With LDA, we obtain for WMoSe2S2 in P-6m2 (4 + 4 superlattice) an average electron effective mass of 0.58 m₀.